DFT results

gaseous La(OMe)2⁻, singlet, anion of: dimethoxolanthanum by ωB97X-D3(BJ) => La(center)–O(ligand) distance 2.187 Å, O–La–O interatomic angle 113 deg
gaseous LaOBr, name: bromooxolanthanum by ωB97X-D3(BJ) => La–O distance 1.909 Å, La–Br distance 2.783 Å, ∠Br–La–O 115 deg
gaseous LaOBr⁻, doublet, anion of: bromooxolanthanum by ωB97X-D3(BJ) => La–O distance 1.945 Å, La–Br distance 2.865 Å, ∠Br–La–O 113 deg
gaseous LaO⁻, singlet, anion of: lanthanum monoxide by ωB97X-D3(BJ) (remark: the ion may have a lower form) => La–O distance 1.938 Å
gaseous La(OH)3, name: trihydroxolanthanum by ωB97X-D3(BJ) => La(center)–O(ligand) distance 2.194 Å, smallest oxygen–lanthanum–oxygen angle 118 deg, largest ∠O–La–O 119 deg
gaseous La(OSiMe3)3 by PBE0-D3(BJ) => interatomic distance between the central lanthanum atom and the oxygen atom of the ligand 2.152 Å, IAO partial charge of the central La atom 1.30 e, central-atom La charge from Bader charge analysis 2.17 e